Computed values

Crystal & Space group & System & Method & Theoretical bandgap energy [eV] \\
\hline
Mn$_2$Fe & #12 & (100) surface, 4.3 Å thick film & HISS & 0.00 \\